At the PET-MAD, on structures that it relaxed and DFT didn't level, the (121) Mn₂Ga₃ surface (P4/m) (remark: on (121), next to Ga and Mn) shows a MLIP activation barrier E_a for N₂ dissociation from the gas phase at MLIP-optimized geometries of 0.73 eV, a N₂ dissociation barrier from the adsorbed state, with energies and relaxed structures from a machine-learned interatomic potential of 1.67 eV, a MLIP transition-state energy for N₂ dissociation on MLIP-relaxed structures of 0.729 eV and a MLIP energy of adjacent coadsorbed N₂ fragments (MLIP-relaxed structures) of -0.51 eV.

According to PET-MAD, on structures that it relaxed and DFT didn't, the (001) Mn₅GeB₂ surface (I4/mcm) (remark: on (001), with the saddle 1.18 eV below the gas) has a MLIP activation barrier E_a for N₂ dissociation from the gas phase at MLIP-optimized geometries of 0.00 eV.